Simulation summary

crystal, symmetry, case, functional, remark, ΔE_sub [eV]
AuIn2, Fm-3m, "Cr substituting for Au, 1 in 8", PET-OMat-S (machine-learned potential), -, 1.57
Cu₂Nb, #191, "Mo_Nb, 1/12 substitution", r2SCAN+rVV10, doubtful, 0.96
RhTa₄V₃, #123, "Mo_V (site 3 of 3), 1/12 substitution", r2SCAN+rVV10, -, -0.45
tribarium silicate, #140, "Cs_Ba (8-fold site), 1/12 substitution", HSE06, doubtful: it includes the strain energy of another functional's geometry, 4.71
Pb₃S₄Sr, #65, "Cl_S (next to 5 Pb and 1 Sr), 1/16 substitution", vdW-DF2, doubtful: it includes the strain energy of another functional's geometry, -0.10
CHf₆, #162, "Ge_C, 1/4 substitution", r2SCAN-L, doubtful: it includes the strain energy of another functional's geometry, 3.24
CGe₃Si₄, #115, "P_Ge (site 1 of 2), 1/12 substitution", PBEsol, -, -0.50
In₂Rh, #123, "Pd_Rh, 1/8 substitution", HSE06, doubtful: it includes the strain energy of another functional's geometry, 0.17
CrPt2Al4, C2/m, "Ga substituting for Al (11-fold site), 1 in 24", PBEsol, -, 0.50
ordered Zr₀.₅Ti₀.₅Te₂, #10, "Sn_Te (next to 1 Ti and 2 Zr), 1/16 substitution", HSE06+D3(BJ), doubtful: it includes the strain energy of another functional's geometry, 2.07
In₂N₈Sc₃Y₃, #6, "Pb_In (site 1 of 2), 1/4 substitution", HSE06, doubtful: it includes the strain energy of another functional's geometry, 2.62
9R-barium ruthenium trioxide, #166, "Ca_Ba (site 2 of 2), 1/6 substitution", SOGGA, doubtful: it includes the strain energy of another functional's geometry, 0.85
As₂BiPd₇, #69, "Au_Pd (4-fold site), 1/21 substitution", r2SCAN, -, 1.15
AgCd2TlS4, I-42m, "Cl substituting for S, 1 in 16", r2SCAN, -, -0.25
bridgmanite (magnesium metasilicate), -, "Co_Mg, 1/8 substitution", r2SCAN, -, 4.15
HfMoRhZr, #99, "Ag_Rh, 1/8 substitution", r2SCAN, -, 1.66
γ-molybdenum monocarbide, #187, "Ag_Mo, 1/18 substitution", PBEsol, -, 5.20
Pb₃SnTe₄, #166, "Sb_Te (next to 3 Pb and 3 Sn), 1/16 substitution", SCAN, doubtful: it includes the strain energy of another functional's geometry, 1.00
ordered W₀.₇₅Mo₀.₂₅S₁.₂₅Te₀.₇₅, #156, "Bi_Te (site 1 of 3), 1/9 substitution", vdW-DF3-opt2, doubtful: it includes the strain energy of another functional's geometry, 0.86
AsCaFMgO₄, #15, "Ge_As, 1/4 substitution", r2SCAN, -, 1.64
BeI₃Rb, #12, "Te_I (3-fold site), 1/18 substitution", r2SCAN+D3(BJ)-ATM, doubtful: it includes the strain energy of another functional's geometry, 1.88
Al₃Co₄Ta, #139, "Ga_Al (site 2 of 2), 1/12 substitution", r2SCAN, -, 0.61
SbGaSe2Te, -, "As substituting for Se (2-fold site) in a sheet, 1 in 8", PET-OMAD-S (machine-learned potential), "doubtful: the cells may differ in a second way, such as a distortion that only some of them made, so their differences needn't come from the stated change", 1.06
B₂BaRh₃, #191, "Au_Rh, 1/18 substitution", vdW-DF2, doubtful: it includes the strain energy of another functional's geometry, 1.76
Ti6Ir7Al16, Fm-3m, "Ni substituting for Al (13-fold site), 1 in 16", PBEsol, -, 1.19
Zr4Ag, I4/mmm, "Cd substituting for Ag, 1 in 5", r2SCAN, -, -0.05
ordered Cs₀.₅Rb₀.₅CdP, #164, "C_P, 1/8 substitution", LDA, doubtful: it includes the strain energy of another functional's geometry, 4.66
Mo2RuAl5, P4/mmm, "Ag substituting for Ru, 1 in 4", r2SCAN, -, 0.42
Ge₃O₉TiZr₂, #143, "Sn_Ge (site 2 of 3), 1/9 substitution", PET-OMat-S (machine-learned potential), -, -0.36
Br₂CaH₂O₂Pb, #8, "N_O (3-fold site), 1/8 substitution", SevenNet-l3i5 (machine-learned potential), -, 4.49
ZrGa2-type Al₂Ti, -, "Na_Ti, 1/12 substitution", r2SCAN+D3(BJ), doubtful: it includes the strain energy of another functional's geometry, 2.66
BeS₅Zn₄, #119, "Cu_Zn (site 2 of 2), 1/20 substitution", r2SCAN+D3(BJ)-ATM, doubtful: it includes the strain energy of another functional's geometry, 1.96